CuLi2As (P6_3/mmc, No. 194)
functional: r2SCAN+rVV10
density: 4.33 g/cm³
energy above competing phases: -7 meV/atom
cohesive energy: 3.18 eV/atom
states at Fermi level: 0.08 per eV per atom

Li4ScSeBr5 (C2/m)
functional: r²SCAN
density: 3.64 g/cm³
energy above competing phases: 58 meV/atom
cohesive energy: 3.52 eV/atom

SnTlF3 (Cc, No. 9)
functional: r2SCAN+rVV10
density: 6.68 g/cm³
energy above competing phases: 8 meV/atom
cohesive energy: 3.92 eV/atom

marcasite-type OsP2 (Pnnm)
functional: r²SCAN
density: 9.44 g/cm³
energy above competing phases: -129 meV/atom
cohesive energy: 5.57 eV/atom
experiment: density = 9.47 g/cm³ (orthorhombic)

ScMg4O4N (I4/mmm, No. 139)
functional: r²SCAN
density: 3.71 g/cm³
cohesive energy: 5.47 eV/atom

YThCu4 (Imm2)
functional: r²SCAN
density: 8.63 g/cm³
energy above competing phases: 4 meV/atom
cohesive energy: 4.48 eV/atom
states at Fermi level: 0.74 per eV per atom

FeMoTi2 (Fm-3m, No. 225)
functional: r²SCAN
density: 7.02 g/cm³
energy above competing phases: 103 meV/atom
cohesive energy: 4.99 eV/atom
states at Fermi level: 1.05 per eV per atom

potassium hexafluoroarsenate (P3m1, No. 156)
functional: r2SCAN+rVV10
density: 3.09 g/cm³
cohesive energy: 3.82 eV/atom